Computed values

| Crystal | Symmetry | System | Functional | Result |
|---|---|---|---|---|
| Ti2MnPt2CuIn2 | P-4m2 | on the lattice of Ti2MnPt2CuAl2 | DFT (PBEsol) | average distance from each atom to its closest neighbor 2.595 Å; average In-site bond length (8 nearest neighbors) 2.615 Å |
| tetragonal HfZr$_{2}$Ag | P4/mmm | (110)-plane biaxial strain: +2%, cell clamped out of plane | DFT (r2SCAN) | average distance from each atom to its closest neighbor 3.091 Å; d$_{min}$(Ag–first shell) 3.069 Å; first-shell Ag bond distance (max.) 3.218 Å |
| trigonal TiVMn$_{4}$ | P-3m1 | using the TiNbMn$_{4}$ cell parameters | DFT (PBEsol) | average distance from each atom to its closest neighbor 2.448 Å; average V-site bond length (16 nearest neighbors) 2.782 Å |
| orthorhombic SbAl$_{2}$NAs$_{2}$ | Imm2 | using the SbGa$_{2}$NAs$_{2}$ cell parameters | DFT (r2SCAN) | average distance from each atom to its closest neighbor 2.272 Å; mean first-shell distance at the Al site 2.305 Å |
| CdI2-type silicon(IV) sulfide | - | +6.75% shear deformation between [0001] and [11-20] | HSE06+D3 | average distance from each atom to its closest neighbor 2.284 Å; d$_{min}$(S–first shell) 2.284 Å; first-shell S bond distance (max.) 2.291 Å |
| Cd8S6TeSe | Pm | on the lattice of Hg8S6TeSe | DFT (r2SCAN) | average distance from each atom to its closest neighbor 2.593 Å; average Cd-site bond length (4 nearest neighbors) 2.623 Å |
| CuGe2O5 | P-1 | on the lattice of CdGe2O5 | DFT (r2SCAN) | average distance from each atom to its closest neighbor 1.823 Å; average Cu-site bond length (8 nearest neighbors) 2.469 Å |
| orthorhombic CdCoF$_{5}$ | Immm | +3.6% shear deformation between [010] and [001] | hybrid DFT (HSE06) | average distance from each atom to its closest neighbor 1.933 Å; d$_{min}$(Co–first shell) 1.833 Å; first-shell Co bond distance (max.) 1.960 Å |